formula  symmetry  system  functional  remark  result
Ge3 Si11  Cm, no. 8  neutral V_Si center (site 2 of 11), 28-atom cell  HSE06 hybrid DFT  -  calculated highest occupied to lowest unoccupied eigenvalue gap 0.000 eV
In1 Pt6 Ti1  P4/mmm, no. 123  neutral V_Ti center, 32-atom cell, from the pure elements  vdW-DF2  doubtful: it includes the strain energy of another functional's geometry  formation enthalpy 2.7 eV
Ge1 Ti2  I4/mcm, no. 140  -  WC  -  electronic density of states near the Fermi level (within about 0.2 eV) 0.540 states/eV per atom
V2CrMn  Fm-3m  (110) surface, 8.1 Å film  HISS  -  calculated energy gap 0.0 eV